Task: estimate the HSE06 on r2SCAN geometries result for an In atom (bonded to 5 O; 3.93 Å from the defect) at an O vacancy holding one H (charge -1; as H on metal; the missing O was bonded to 1 In, 1 Ga and 1 Zn; nearest metals Ga at 1.5 Å, Zn at 1.9 Å, In at 2.0 Å, Zn at 3.4 Å and Zn at 3.7 Å) in amorphous mixed oxide of indium, gallium and zinc in the atomic proportions 2:1:2 (remark: such values missed their lab check, which had only other elements; a learned potential made the glass; it may ionize in a larger cell; metals trap two of the electrons, and in HSE06 such forms are almost never as stable as charge +1).
Answer: QCC C_Q for In-115 83 MHz

Q: What does PBE0-D3(BJ)//ωB97X-D3(BJ) give for an intermediate of the gas-phase ligand exchange AlH(CH3CH(CH3)O)(CH3) + AlH3 → AlH2(CH3CH(CH3)O) + AlH2(CH3) (singlet, with both the reactant and the product bonds) (remark: not checked against measurements)?
A: The H(298 K) − ΣH(free reactants, 298 K) is -111.9 kJ/mol.

Q: What does DFT (PBEsol) give for erbium-doped HfO2 in the polar Pca2_1 phase, Er on 6.25% of cation sites with compensating V_O on 1.56% of O sites (uniform switching with polar-spacer interchange, (111) film, ε_biax = -2%, one quasirandom Hf30Er2O63 cell) (remark: the same calculation in r2SCAN+rVV10 missed its lab check; real films switch at far lower fields)?
A: The Ec,int from the path's maximum slope, forward direction is 11.9 MV/cm and the intrinsic Ec from the steepest slope of the path (backward) is 9.9 MV/cm.

Q: What does r2SCAN with a full core hole give for an O atom (neighbours In at 2.11 Å (which has 6 O), In at 2.20 Å (5 O), In at 2.24 Å (5 O), In at 2.29 Å (6 O)) in amorphous InGaO_x (In/Ga = 1/2) (defect-free, melt-quenched sample 2, broadened by 1 eV, energy scale aligned to the experimental peak of ZnO) (remark: such values missed their lab check; a learned potential made the glass)?
A: The onset energy of the oxygen K-edge NEXAFS spectrum at the 0.25 Mb level is 531.44 eV, the absorption-weighted mean photon energy ⟨E⟩ at the O K edge from 528 to 548 eV is 538.31 eV, the O K-edge XAS peak position (1st of 4 peaks) is 532.9 eV, the O K-edge XAS peak position (peak 2 of 4) is 535.8 eV, the photon energy at the 3rd of 4 O K-edge absorption maxima is 539.6 eV and the E_peak (O K-edge XAS, peak 4 of 4) is 544.7 eV.

Task: estimate the RPBE on r2SCAN+rVV10 geometries result for an MFM capacitor at V = 0 (film: Pca21 Hf0.5Zr0.5O2 (001), both electrodes: W (110)) (8 cation planes, ordered cation sublattice, film's in-plane lattice imposed on bcc W, abrupt monodomain model, P taken from the cubic fluorite reference, top-interface F excess of 1/2 per topmost cation) (remark: not checked against measurements; such voltages were far off in lab checks, mostly with the wrong sign).
Answer: built-in potential Vbi (n-type Schottky barrier at the top electrode minus that at the bottom, at D = 0) -0.04 V

Task: estimate the r2SCAN+rVV10 result for the reaction H2O(g) → O(surface) + H2(g) on Cl-terminated Si0.5Ge0.5(100)-(2×1) (one Cl per dimer atom) after adsorption of 6.5 O atoms/nm² (surface unit cell of 1.23 nm²) (remark: this method missed its lab check on metals; a rebuilt layer, which a real surface needn't reach; one random arrangement of the alloy).
Answer: coverage-averaged reaction energy, 0 → this coverage -1.64 eV

Q: What does r2SCAN on HSE06 geometries give for C on O's site next to Y on Hf's site in HfZrO4 (Pc) (polar orthorhombic phase, Hf and Zr in alternate (001) planes, charge 0, spin 1/2, on the O site with 2 Hf and 2 Zr at a mean 2.19 Å, about C1 symmetry) (remark: this charge is never the stable one)?
A: The sum of C atomic spin populations is 0.65 electrons, the sum of Hf atomic spin populations is 0.07 electrons, the sum of O atomic spin populations is 0.24 electrons, the sum of Y atomic spin populations is 0.03 electrons and the sum of Zr atomic spin populations is 0.01 electrons.

Task: estimate the HSE06 on r2SCAN+rVV10 geometries result for a vacancy of O at the 180° domain wall on (010) in polar orthorhombic (Pca21) HfO2 (with the tetragonal pattern kept and the polar layers in register, at +1% biaxial strain across the polar axis, charge +2, defect at (0.25, 0.75, 0.25) of the non-polar parent's cell, 3-fold O site, one defect per 53 Å² of wall) (remark: not checked against measurements; uncorrected for its images' field, which can attract the wall).
Answer: unsigned energy difference of the defect between the two domains 0.022 eV

Task: estimate the r2SCAN molecular dynamics result for one impact of a neutral 25 eV Cl atom on Br-terminated Si(100)-(2×1) (one Br per dimer atom) (impinging along the normal, aimed 0.1 Å from the highest Si, with the line 0.77 Å from an Br atom 2.1 Å over the top and 0.10 Å from an Si atom in the top level, surface at 0 K, depths below the host's highest atom (above it negative)) (remark: one trajectory, not a mean).
Answer: ΔE_pot at 0.8 fs -0.29 eV, ΔE_pot at 6.1 fs -0.35 eV, ΔE_pot at 11.5 fs -0.32 eV, ΔE_pot at 16.9 fs 1.12 eV, ΔE_pot at 22.9 fs 10.89 eV and ΔE_pot at 25.2 fs 12.75 eV

Q: What does hybrid DFT (HSE06) give for the Cl-Zn pair (Cl_O–Zn_Ga) in beta-gallium(III) oxide (C2/m, no. 12) (charge +1, spin 1/2, on the Ga site with 4 O at a mean 1.84 Å and the O site with 3 Ga at a mean 1.91 Å, about C1 symmetry, nucleus: Ga with 4 O at 1.82 to 1.88 Å, 3.12 Å from the atom with the most spin) (remark: the isotropic part lacks core polarization)?
A: The Fermi contact term for ⁶⁹Ga is -32.4 MHz and the axial hyperfine coupling constant b of ⁶⁹Ga (with A∥ = a + 2b) is 0.71 MHz.

Task: estimate the ωB97X-D3(BJ) result for the gas-phase reaction Ta(N(CH3)2)5 + CH3 → Ta(CH3NCH2)(N(CH3)2)4 + CH4.
Answer: Hirshfeld partial charge on the Ta atom of the first product 0.73 e, new C–H bond length in the second product 1.10 angstrom, Mayer bond order between the newly bonded C and H atoms in the second product 1.00 and q(C) (Hirshfeld, second product) -0.17 e

Task: estimate the hybrid DFT (HSE06) result for a Si atom (bonded to 3 O at 1.60 to 1.75 Å and 1 Hf at 2.96 Å; 1.3 Å from the defect's centre; 0.2 Å into the amorphous SiO2 from the interface) at an O vacancy (charge 0; 0.4 Å into the orthorhombic Hf0.5Zr0.5O2 from the interface) in a stack of interface model of orthorhombic Hf0.5Zr0.5O2(100) on a-SiO2 (remark: one small model of the interface; the alloy is an ordered stand-in).
Answer: ground-state IAO charge of Si 1.08 e